crystal; system; theory; remark; result
isolated system of one neutral phosphorus atom and one neutral strontium atom; lowest-lying state found, rV(r)/(Z_1Z_2) in atomic units; scalar-relativistic r²SCAN; not checked against measurements; "V(r)/[Z₁Z₂e²/(4πε₀r)] at a separation of 1.1 Å 0.0106; V(r)/[Z₁Z₂e²/(4πε₀r)] at a separation of 1.2 Å 0.00763; V(r)/[Z₁Z₂e²/(4πε₀r)] at a separation of 1.3 Å 0.00543; V(r)/[Z₁Z₂e²/(4πε₀r)] at a separation of 1.4 Å 0.00387; V(r)/[Z₁Z₂e²/(4πε₀r)] at a separation of 1.5 Å 0.00276; V(r)/[Z₁Z₂e²/(4πε₀r)] at a separation of 1.6 Å 0.00195"
isolated neutral Cl–Cl diatomic system; lowest-lying state found, rV(r)/(Z_1Z_2) in atomic units; scalar-relativistic r²SCAN; not checked against measurements; "V(r)/[Z₁Z₂e²/(4πε₀r)] at a separation of 0.15 Å 0.370; V(r)/[Z₁Z₂e²/(4πε₀r)] at a separation of 0.2 Å 0.283; V(r)/[Z₁Z₂e²/(4πε₀r)] at a separation of 0.25 Å 0.224; V(r)/[Z₁Z₂e²/(4πε₀r)] at a separation of 0.3 Å 0.185; V(r)/[Z₁Z₂e²/(4πε₀r)] at a separation of 0.35 Å 0.153; V(r)/[Z₁Z₂e²/(4πε₀r)] at a separation of 0.4 Å 0.124"
isolated system of one neutral rhodium atom and one neutral iodine atom; lowest-lying state found, rV(r)/(Z_1Z_2) in atomic units; scalar-relativistic r²SCAN; not checked against measurements; "V(r)/[Z₁Z₂e²/(4πε₀r)] at a separation of 0.8 Å 0.0154; V(r)/[Z₁Z₂e²/(4πε₀r)] at a separation of 0.9 Å 0.0109; V(r)/[Z₁Z₂e²/(4πε₀r)] at a separation of 1 Å 0.00782; V(r)/[Z₁Z₂e²/(4πε₀r)] at a separation of 1.1 Å 0.00554; V(r)/[Z₁Z₂e²/(4πε₀r)] at a separation of 1.2 Å 0.00388; V(r)/[Z₁Z₂e²/(4πε₀r)] at a separation of 1.3 Å 0.00269"
isolated system of one neutral sulfur atom and one neutral arsenic atom; lowest-lying state found, rV(r)/(Z_1Z_2) in atomic units; scalar-relativistic r²SCAN; not checked against measurements; "V(r)/[Z₁Z₂e²/(4πε₀r)] at a separation of 0.5 Å 0.0692; V(r)/[Z₁Z₂e²/(4πε₀r)] at a separation of 0.6 Å 0.0458; V(r)/[Z₁Z₂e²/(4πε₀r)] at a separation of 0.7 Å 0.0308; V(r)/[Z₁Z₂e²/(4πε₀r)] at a separation of 0.8 Å 0.0217; V(r)/[Z₁Z₂e²/(4πε₀r)] at a separation of 0.9 Å 0.0158; V(r)/[Z₁Z₂e²/(4πε₀r)] at a separation of 1 Å 0.0115"
isolated system of one neutral palladium atom and one neutral mercury atom; lowest-lying state found, rV(r)/(Z_1Z_2) in atomic units; scalar-relativistic r²SCAN; not checked against measurements; "V(r)/[Z₁Z₂e²/(4πε₀r)] at a separation of 0.9 Å 0.00795; V(r)/[Z₁Z₂e²/(4πε₀r)] at a separation of 1 Å 0.00561; V(r)/[Z₁Z₂e²/(4πε₀r)] at a separation of 1.1 Å 0.00399; V(r)/[Z₁Z₂e²/(4πε₀r)] at a separation of 1.2 Å 0.00285; V(r)/[Z₁Z₂e²/(4πε₀r)] at a separation of 1.3 Å 0.00202; V(r)/[Z₁Z₂e²/(4πε₀r)] at a separation of 1.4 Å 0.00141"
isolated system of one neutral calcium atom and one neutral tungsten atom; lowest-lying state found, rV(r)/(Z_1Z_2) in atomic units; scalar-relativistic r²SCAN; not checked against measurements; "V(r)/[Z₁Z₂e²/(4πε₀r)] at a separation of 0.3 Å 0.119; V(r)/[Z₁Z₂e²/(4πε₀r)] at a separation of 0.35 Å 0.0925; V(r)/[Z₁Z₂e²/(4πε₀r)] at a separation of 0.4 Å 0.0726; V(r)/[Z₁Z₂e²/(4πε₀r)] at a separation of 0.45 Å 0.0571; V(r)/[Z₁Z₂e²/(4πε₀r)] at a separation of 0.5 Å 0.0455; V(r)/[Z₁Z₂e²/(4πε₀r)] at a separation of 0.6 Å 0.0300"
an isolated pair of neutral Tl and Bi atoms; lowest electronic state found, the interaction energy over the bare nuclei's repulsion; scalar-relativistic r²SCAN; not checked against measurements; "V(r)/[Z₁Z₂e²/(4πε₀r)] at a separation of 1 Å 0.00457; V(r)/[Z₁Z₂e²/(4πε₀r)] at a separation of 1.1 Å 0.00322"
isolated system of one neutral chromium atom and one neutral zirconium atom; lowest-lying state found, rV(r)/(Z_1Z_2) in atomic units; scalar-relativistic r²SCAN; not checked against measurements; "V(r)/[Z₁Z₂e²/(4πε₀r)] at a separation of 0.25 Å 0.179; V(r)/[Z₁Z₂e²/(4πε₀r)] at a separation of 0.3 Å 0.143; V(r)/[Z₁Z₂e²/(4πε₀r)] at a separation of 0.35 Å 0.111; V(r)/[Z₁Z₂e²/(4πε₀r)] at a separation of 0.4 Å 0.0878; V(r)/[Z₁Z₂e²/(4πε₀r)] at a separation of 0.45 Å 0.0709; V(r)/[Z₁Z₂e²/(4πε₀r)] at a separation of 0.5 Å 0.0578"
isolated system of one neutral manganese atom and one neutral rhodium atom; lowest-lying state found, rV(r)/(Z_1Z_2) in atomic units; scalar-relativistic r²SCAN; not checked against measurements; "V(r)/[Z₁Z₂e²/(4πε₀r)] at a separation of 0.6 Å 0.0369; V(r)/[Z₁Z₂e²/(4πε₀r)] at a separation of 0.7 Å 0.0233; V(r)/[Z₁Z₂e²/(4πε₀r)] at a separation of 0.8 Å 0.0150; V(r)/[Z₁Z₂e²/(4πε₀r)] at a separation of 0.9 Å 0.00989; V(r)/[Z₁Z₂e²/(4πε₀r)] at a separation of 1 Å 0.00657; V(r)/[Z₁Z₂e²/(4πε₀r)] at a separation of 1.1 Å 0.00431"
isolated system of one neutral helium atom and one neutral calcium atom; lowest-lying state found, rV(r)/(Z_1Z_2) in atomic units; scalar-relativistic r²SCAN; not checked against measurements; "V(r)/[Z₁Z₂e²/(4πε₀r)] at a separation of 3.25 Å 0.000664; V(r)/[Z₁Z₂e²/(4πε₀r)] at a separation of 3.5 Å 0.000470; V(r)/[Z₁Z₂e²/(4πε₀r)] at a separation of 3.75 Å 0.000324"
isolated system of one neutral boron atom and one neutral osmium atom; lowest-lying state found, rV(r)/(Z_1Z_2) in atomic units; scalar-relativistic r²SCAN; "not checked against measurements; lacks spin-orbit coupling, which matters here"; "V(r)/[Z₁Z₂e²/(4πε₀r)] at a separation of 1.3 Å 0.000766; V(r)/[Z₁Z₂e²/(4πε₀r)] at a separation of 1.4 Å -0.000157; V(r)/[Z₁Z₂e²/(4πε₀r)] at a separation of 1.5 Å -0.000803"
an isolated pair of neutral Cs and Au atoms; lowest electronic state found, the interaction energy over the bare nuclei's repulsion; scalar-relativistic r²SCAN; not checked against measurements; "V(r)/[Z₁Z₂e²/(4πε₀r)] at a separation of 1.5 Å 0.000949; V(r)/[Z₁Z₂e²/(4πε₀r)] at a separation of 1.6 Å 0.000654; V(r)/[Z₁Z₂e²/(4πε₀r)] at a separation of 1.8 Å 0.000287; V(r)/[Z₁Z₂e²/(4πε₀r)] at a separation of 2 Å 9.52e-05; V(r)/[Z₁Z₂e²/(4πε₀r)] at a separation of 2.2 Å -8.87e-06; V(r)/[Z₁Z₂e²/(4πε₀r)] at a separation of 2.4 Å -6.87e-05"
isolated system of one neutral boron atom and one neutral potassium atom; lowest-lying state found, rV(r)/(Z_1Z_2) in atomic units; scalar-relativistic r²SCAN; not checked against measurements; "V(r)/[Z₁Z₂e²/(4πε₀r)] at a separation of 0.7 Å 0.0591; V(r)/[Z₁Z₂e²/(4πε₀r)] at a separation of 0.8 Å 0.0424; V(r)/[Z₁Z₂e²/(4πε₀r)] at a separation of 0.9 Å 0.0297; V(r)/[Z₁Z₂e²/(4πε₀r)] at a separation of 1 Å 0.0208; V(r)/[Z₁Z₂e²/(4πε₀r)] at a separation of 1.1 Å 0.0147; V(r)/[Z₁Z₂e²/(4πε₀r)] at a separation of 1.2 Å 0.0106"
isolated system of one neutral potassium atom and one neutral bismuth atom; lowest-lying state found, rV(r)/(Z_1Z_2) in atomic units; scalar-relativistic r²SCAN; not checked against measurements; "V(r)/[Z₁Z₂e²/(4πε₀r)] at a separation of 0.3 Å 0.120; V(r)/[Z₁Z₂e²/(4πε₀r)] at a separation of 0.35 Å 0.0942; V(r)/[Z₁Z₂e²/(4πε₀r)] at a separation of 0.4 Å 0.0746; V(r)/[Z₁Z₂e²/(4πε₀r)] at a separation of 0.45 Å 0.0597; V(r)/[Z₁Z₂e²/(4πε₀r)] at a separation of 0.5 Å 0.0486; V(r)/[Z₁Z₂e²/(4πε₀r)] at a separation of 0.6 Å 0.0335"
isolated neutral Re–Re diatomic system; lowest-lying state found, rV(r)/(Z_1Z_2) in atomic units; scalar-relativistic r²SCAN; "not checked against measurements; lacks spin-orbit coupling, which matters here"; "V(r)/[Z₁Z₂e²/(4πε₀r)] at a separation of 1.8 Å -2.27e-05; V(r)/[Z₁Z₂e²/(4πε₀r)] at a separation of 2 Å -7.38e-05"
isolated system of one neutral titanium atom and one neutral cobalt atom; lowest-lying state found, rV(r)/(Z_1Z_2) in atomic units; scalar-relativistic r²SCAN; "not checked against measurements; r2SCAN's free Ti atom has a configuration that isn't the lowest in CCSD(T); r2SCAN's free Co atom has a configuration that isn't the lowest in CCSD(T)"; "V(r)/[Z₁Z₂e²/(4πε₀r)] at a separation of 0.8 Å 0.0148; V(r)/[Z₁Z₂e²/(4πε₀r)] at a separation of 0.9 Å 0.00959; V(r)/[Z₁Z₂e²/(4πε₀r)] at a separation of 1 Å 0.00608; V(r)/[Z₁Z₂e²/(4πε₀r)] at a separation of 1.1 Å 0.00365; V(r)/[Z₁Z₂e²/(4πε₀r)] at a separation of 1.2 Å 0.00200; V(r)/[Z₁Z₂e²/(4πε₀r)] at a separation of 1.3 Å 0.000908"